With r2SCAN meta-GGA, we obtain for interstitial O in wurtzite aluminium nitride in P63mc, No. 186 (electrically neutral) an on-site spring constant k_min of oxygen in the most compliant direction of 3.2 eV/Å², an intermediate principal on-site spring constant k_mid of oxygen of 19.1 eV/Å² and a largest eigenvalue of the on-site force-constant matrix of O of 45.7 eV/Å².
With ωB97M-V/SMD//B3LYP-D4, we obtain for the aqueous oxidation of the Si-C bond of Si(OSiH3)3-CH3 (a cluster model of a low-k organosilicate) by peracetic acid (3 extra explicit H2O, [etchant] = 1 M, multistep oxidation pathway) (remark: this method missed its lab check; probably too high, as this functional overestimates saddles with a long O-O bond) a Gibbs energy of the second transition state relative to the separated reactants (C-O forms, Si-C breaks, O-O breaks and H transfer, 25 °C) of 169.8 kJ/mol.
Calculations on a N vacancy defect adjacent to a S dopant on a N site in alpha-gallium(III) nitride (charge 0, atom: N with 4 Ga at 1.90 to 1.99 Å, 3.4 Å from the defect) with PBEsol ΔSCF on r²SCAN geometries (remark: such values missed their lab check) yield a binding-energy shift of the N 1s photoemission peak from its position in the defect-free material of -0.48 eV.
Calculations on an O atom (bonded to 1 In, 1 Ga and 2 Zn; 3.51 Å from the defect) at interstitial H (charge -1; as a hydroxyl; nearest metals Zn at 2.2 Å, Zn at 2.3 Å, Ga at 2.4 Å, In at 2.7 Å and In at 3.0 Å) in InGaZnO4 (amorphous) with LAK on r²SCAN geometries (remark: such values missed their lab check; a learned potential made the glass; it may ionize in a larger cell; metals trap two of the electrons, and in HSE06 such forms are almost never as stable as charge +1; includes a lasting rearrangement of the glass) yield an oxygen-17 quadrupolar coupling C_Q of 2.57 MHz.
Calculations on the reaction [C5H7O2]* + Mo(PhEt)2 → [C5H7O2]Mo(PhEt)* + PhEt (Mo(PhEt)2 = bis(ethylbenzene)molybdenum) at a full inhibitor layer of acetylacetone (enol) (bound by Hacac + NH2* → C5H7O2* + NH3; 3.4 per nm²) on amorphous Si3N4 with 4.3 NH2 and 4.3 NH per nm² (1.16 nm² cell, gas at 10 Pa) with transition-state theory on rev-vdW-DF2//r²SCAN+rVV10 (remark: not checked against measurements; from a constrained structure, not a true saddle; its edge-sharing tetrahedra may be unusually reactive; its electronic state is in doubt; one patch of a glass that a learned potential made; the products lie above the transition state; the slab has a lower form; with estimated vibrations) yield a log10 of net reaction events per site per second at 150 °C, disregarding competing reactions of -17.1, a log10 of net reaction events per site per second at 250 °C, disregarding competing reactions of -14.4 and a log10 of net reaction events per site per second at 350 °C, disregarding competing reactions of -12.6.
Calculations on Ru_Rh in Rh(111) (site depth 4.3 Å) with rev-vdW-DF2 (remark: this method missed its lab check on pure metals) yield a reaction energy ΔE for host + Ru(s) → Ru-substituted host + Rh(s) of 0.02 eV.
Calculations on a shorted capacitor of tetragonal (P4mm) BaTiO3 (001) between TiC(001) electrodes (17 cation planes thick, ending in TiO2, rock-salt TiC strained to fit the film, abrupt single-domain model) with RPBE on r²SCAN+rVV10 geometries (remark: the same calculation in r2SCAN+rVV10 missed its lab check; the electrode is strained by up to 8.2%; carriers spilled into the film in r2SCAN+rVV10, so barriers and fields reflect a pinned band edge, not the interface; includes any change in the interface's bonding) yield a change in electron Schottky barrier height on polarization reversal (P away from minus toward the electrode) of 0.74 eV.
With rev-vdW-DF2, we obtain for atomic Cu adsorbed on Al-terminated θ-CuAl2(001) precovered with 6.8 CH3 per nm² (supercell area of 1.46 nm²) (remark: the surface itself rearranges; the layer rearranges into a higher form than its reference, and a lower one may exist; an adsorbed atom has sunk below the surface) a smallest bond length between Cu of the adsorbate and Al of the surface of 2.35 angstrom and a shortest Cu_ads–Cu_surf distance of 2.75 angstrom.